DFT results

MS1 predicts that Ge1 Ir1 La1 in No. 194 (remark: doubtful: it includes the strain energy of another functional's geometry) has a formation energy of -0.8 eV atom⁻¹.
r2SCAN meta-GGA predicts that Ag1 Pt1 W6 in No. 200 has a formation energy of 0.3 eV atom⁻¹.
BEEF-vdW predicts that Ge3Se2Te in P21/m (remark: doubtful: it includes the strain energy of another functional's geometry) has a formation energy of -0.2 eV atom⁻¹.
r2SCAN meta-GGA predicts that O4 Sc1 Ta1 in No. 65 has a formation energy of -3.4 eV atom⁻¹.